Calculated properties

[PBEsol] ordered InP0.5As0.5 in P-4m2, #115, neutral missing arsenic atom (v_As), supercell of 32 atoms (remark: doubtful): net spin moment of the cell = 0.243 μB, largest spin moment on one atom = 0.008 μB